We ran HSE06 on r²SCAN geometries on a Ga atom (bonded to 3 O and 1 H; to 4 O without the defect; 1.71 Å from the defect) at an O vacancy holding two H (charge +2; as one H on metal and a hydroxyl; the missing O was bonded to 3 Ga; nearest metals Ga at 1.9 Å, Ga at 1.9 Å, Ga at 3.1 Å, Ga at 3.8 Å and Ga at 3.9 Å) in amorphous In-Ga-O with In:Ga = 1:5 (remark: such values missed their lab check; a learned potential made the glass) and found that its ⁷¹Ga quadrupolar coupling constant C_Q is -22.1 MHz. When a Ga atom (bonded to 5 O; to 4 O without the defect; 3.35 Å from the defect) at interstitial H (charge -1; as H on metal; nearest metals Ga at 1.6 Å, Zn at 1.8 Å, Zn at 3.0 Å, Ga at 3.4 Å and Ga at 3.4 Å) in amorphous Ga-Zn-O with Ga:Zn = 2:1 is calculated with LAK on r²SCAN geometries (remark: such values missed their lab check; a learned potential made the glass; usually not the lowest form at this charge), the ⁷¹Ga quadrupolar coupling constant C_Q is 12.0 MHz.